Within PET-MAD-S 1.6 (machine-learned potential), Al1 K1 Si1 (P-6m2, No. 187) is found to have a lowest optical phonon at the zone centre (negative if imaginary) of 116.5 cm⁻¹.

barium disilicide (P6$_3$mc, No. 186) was studied in SOGGA, where its density of states within about 0.2 eV of the Fermi level equals 0.221 states/eV per atom.

Ag1 Sc1 Sn2 (P4/mmm, No. 123) was studied in r2SCAN, where its lattice constant a equals 4.541 Å, its lattice constant c equals 4.183 Å, its density equals 7.514 g/cm³ and its mean distance to the nearest neighbour equals 3.087 Å.

Within HSE06, F6 Li1 V1 (C2/m, No. 12) (-1.2% uniaxial strain along [001]) is found to have a theoretical smallest direct gap of 4.948 eV.

Within HSE06, Mg5NiO6 (C2/m) is found to have a volume of 9.2 Å³ per atom.

Within PBEsol, MgLaPd2Ge2 (P-3m1) is found to have a resistivity times mean free path, ρλ (in the basal plane) of 10.81 10⁻¹⁶ Ω m², a resistivity times mean free path, ρλ (along c) of 16.98 10⁻¹⁶ Ω m², a Poisson's ratio (Hill average) of 0.313, a longitudinal speed of sound in a polycrystal of 4.590 km/s, a transverse speed of sound in a polycrystal of 2.393 km/s and an elastic Debye temperature of 299.0 K.

Within HSE03+SOC, Ag2 Br2 Hg1 I2 (P1, No. 1) is found to have a volume of 36.7 Å³ per atom.

Within r2SCAN, AlAuOSe (Cmme) is found to have a lowest optical phonon at the zone centre (negative if imaginary) of -147.7 cm⁻¹.

Cd1 Pb2 Se3 (P-3m1, No. 164) was studied in PBEsol (remark: without LO-TO splitting), where its top optical phonon equals 153 cm⁻¹.

Pb3Sn2SeTe4 (R-3m) was studied in PBEsol0, where its theoretical smallest direct gap equals 1.024 eV.

Within r2SCAN, La1 Li1 S1 Te1 (R-3m, No. 166) is found to have a hole mass (harmonic mean over directions) of 0.812 m_e.

Within HSE06, ZrNbMoCu (F-43m) (remark: without LO-TO splitting) is found to have a top optical phonon of 212 cm⁻¹.

O7 Si2 Sr1 Ti1 (Cmcm, No. 63) was studied in r²SCAN+D3(BJ), where its static permittivity equals 9.4.

Within r2SCAN, C1 Hf1 N1 V1 (P4/nmm, No. 129) is found to have an energy of formation of -1.22 eV per atom.

Al2 Ga1 In1 N6 Sc2 (Pm, No. 6) was studied in r2SCAN, where its mean electron mass equals 0.55 electron masses.

Within PET-MAD-S 1.6 (machine-learned potential), Ga6 Si5 (R-3c, No. 167) (on the lattice of Al6Si5) is found to have a lowest optical phonon at the zone centre (negative if imaginary) of 60.70 cm⁻¹.